DFT results

At the DFT-r2SCAN level, a (101) slab of scheelite-type calcium molybdate in No. 88 (14.2 Å film) shows an ionization potential (IP) of 6.40 eV.
According to r2SCAN+rVV10, tin silicide (SnSi3) in No. 1 has a calculated VBM–CBM gap of 0.90 eV.
At the DFT-HSE06 level, La substituting for Ba (site 2 of 2) in Ba3ScNb2O9 in P-3m1 (1 in 6) shows a DOS near EF (about ±0.4 eV) of 0.228 states/eV per atom.
At the TASK level, the point defect Sn_i⁰ in Sn2HfSiO6 in No. 146 (40-atom cell) (remark: doubtful) shows a M_tot per cell of 2 μB.
At the DFT-PBEsol level, the point defect Li_i⁰ in strontium lead titanium oxide (SrPbTi2O6) in No. 2 (40-atom cell) (remark: doubtful) shows a M_tot per cell of 0.106 μB and a largest local spin magnetic moment μ_spin of 0.011 μB.
At the DFT-PBEsol level, the point defect Ti_Hf in hafnium zirconium molybdenum nitride (HfZr2MoN4) in No. 156 (1 in 4) shows a DOS near EF (about ±0.4 eV) of 0.510 states/eV per atom.
At the DFT-PBEsol level, strontium calcium titanium oxide (SrCaTi2O6) in No. 121 shows a heat of formation of -3.26 eV atom⁻¹.
At the DFT-HSE06 level, a (11-20)-oriented film of HgAsP (about 9 Å thick (on the ordered crystal's own axes), with Bi for the outermost P) shows a calculated VBM–CBM gap of 0.17 eV.